DFT results

Formula & Space group & Case & Theory & Remark & Result \\
\hline
As$_{4}$Se$_{3}$ & No. 166 & Sn$_\text{As}$ center (3-fold site), 1 in 16 & r²SCAN+D3(BJ) & - & cell length a 3.794 Å; c lattice constant 38.63 Å; avg. dopant–NN distance (3 neighbors) 2.677 Å; change in average atomic volume 0.433 % \\
Li$_{8}$TeS$_{3}$ & No. 221 & - & GW (G0W0@PBE) & - & calculated band gap E$_{g}$ 3.94 eV \\
CuHg$_{2}$GaTeS$_{3}$ & No. 8 & - & SevenNet-0 (machine-learned potential) & - & bulk modulus B 50 GPa \\
La4Pt3Zn & Pmm2 & neutral Pt vacancy (site 1 of 3), 32-atom cell, from the pure elements & DFT-r2SCAN & - & E$_{f}$ 2.45 eV \\
La$_{7}$BiSb$_{2}$N$_{2}$ & No. 139 & - & DFT-PBEsol & - & density of states within about 0.4 eV of the Fermi energy 0.793 states/eV per atom; G$_{H}$ 31.85 GPa; Young's modulus (Voigt–Reuss–Hill average) 82.73 GPa; elastic stiffness c11 128.3 GPa; elastic stiffness c12 29.88 GPa; elastic stiffness c13 43.61 GPa \\
LuBi3O6 & R-3 & S substituting for O (4-fold site), 1 in 24 & DFT-PBEsol & - & calculated widest band gap in the vicinity of the Fermi level 2.107 eV; calculated HOMO-LUMO gap 2.107 eV \\
Ba8V7O22 & R-3m & - & DFT-r2SCAN & - & maximum local spin moment 1.766 μ_B \\
Li$_{4}$ZnN$_{2}$ & No. 12 & - & DFT-HSE06 & - & median of the energy distribution of optical transitions 6.071 eV \\
CdCN2 & R-3m & (11-20) surface, 8.8 Å film & PET-OMAD-S (machine-learned potential) & - & surface formation energy 0.47 J/m2 \\
Mg$_{14}$InBi & No. 123 & neutral Bi$_\text{Mg}$ center (site 3 of 5), 32-atom cell, from the pure elements & DFT-HSE06 & doubtful: it includes the strain energy of another functional's geometry & E$_{f}$ 0.24 eV \\
ScCoC$_{2}$ & No. 129 & - & DFT-HSE06 & - & density of states within about 0.4 eV of the Fermi energy 0.121 states/eV per atom \\
ScZn2 & P63/mmc & Cd substituting for Zn (6-fold site), 1 in 24 & DFT-r2SCAN & - & substitution energy 0.43 eV \\
Ti4Fe5Ga & P4/mmm & (101) surface, 5.7 Å film & PET-OMat-S (machine-learned potential) & - & surface formation energy 2.54 J/m2 \\
HNiOF & No. 160 & neutral V$_\text{H}$ center, 28-atom cell & MGGAC & - & total magnetic moment per cell 15 μ_B; maximum local spin moment 1.834 μ_B \\
Ca$_{3}$SiO & No. 221 & - & DFT-r2SCAN & - & cell length a 4.707 Å; ρ$_{calc}$ 2.616 g/cc; mean distance to the closest neighbouring atom 2.548 Å; average bond length from Si to its 12 closest atoms 3.328 Å \\
GeRhTe3 & R-3 & - & HSE06+D3 & - & calculated band gap E$_{g}$ 0.86 eV \\
La$_{8}$Si$_{5}$As & No. 82 & neutral B$_\text{i}$ center, 28-atom cell & DFT-r2SCAN & - & maximum change in position of a host atom 0.389 Å \\
Au$_{4}$In$_{2}$Sb & No. 11 & neutral V$_\text{Au}$ center (10-fold site), 28-atom cell & DFT-r2SCAN & - & average displacement of first-nearest-neighbor atoms away from the defect site -0.071 Å; maximum change in position of a host atom 0.234 Å \\
Sb$_{4}$Te$_{3}$ & No. 12 & Mn$_\text{Sb}$ center (site 4 of 4), 1 in 24 & rVV10 & - & substitution energy 0.37 eV \\
BaOsF$_{6}$ & No. 148 & (11$\bar{2}$0) surface plane, 3.7 Å film & HISS & - & calculated band gap E$_{g}$ 3.57 eV \\
In4GaAs4Sb & I-4m2 & (100) surface, 4.3 Å film & MACE-MPA-0 (machine-learned potential) & - & surface formation energy 0.39 J/m2 \\
K2SiH6 & P-3m1 & (11-20) surface, 10.6 Å film & DFT-HSE06 & - & calculated E$_{g}$ (direct) 2.478 eV \\
MgZrSb & No. 139 & - & PET-OMat-S (machine-learned potential) & - & mean atomic volume 23.6 Å³ per atom \\
Mg$_{6}$CuGaO$_{8}$ & No. 123 & neutral V$_\text{Mg}$ center (site 1 of 3), 32-atom cell, from the pure elements & r²SCAN+D4 & doubtful: it includes the strain energy of another functional's geometry & E$_{f}$ 4.24 eV \\